DFT results

H interstitial near the Si(001) interface with Si2N2O, 0.8 Å into a-Si2N2O from interface 1, 1 Si neighbours at q = +1, 1 Si neighbours at q = -1, E_F = E_VBM(Si), vs. H2 molecules by HSE06 hybrid DFT (remark: one site in one model; not checked against measurements) => defect formation energy in charge state -1 1.31 eV